1. Hf(CH3O)(MeCp)2(NH3) adsorbed on Hf/N-terminated HfN(100): rev-vdW-DF2 d(Hf_ads–N_surf), shortest 2.26 angstrom, minimum Hf-Hf bond length between adsorbate and surface 3.23 angstrom, d(C_ads–Hf_surf), shortest 2.60 angstrom, d(O_ads–Hf_surf), shortest 2.16 angstrom, d(N_ads–Hf_surf), shortest 2.65 angstrom, longest hafnium-carbon bond length in the adsorbate 2.73 angstrom